Simulation summary

## tetragonal C4 Mo1 Nb2 Ti1 (space group No. 119)
SOGGA results
density of electronic states g(E) within roughly 0.2 eV on either side of the Fermi level: 0.408 states/eV per atom

## monoclinic Ag2 Ba2 Ca3 (space group No. 12)
LDA results
density of electronic states g(E) within roughly 0.2 eV on either side of the Fermi level: 0.916 states/eV per atom

## tetragonal N1 Zr2 (space group No. 141), (110) facet, t_film = 7.9 Å
r2SCAN+rVV10 results
density of electronic states g(E) within roughly 0.2 eV on either side of the Fermi level: 0.731 states/eV per atom

## orthorhombic Sn7 Y3 (space group No. 65), (010) facet, t_film = 13.1 Å
r2SCAN results
density of electronic states g(E) within roughly 0.2 eV on either side of the Fermi level: 0.603 states/eV per atom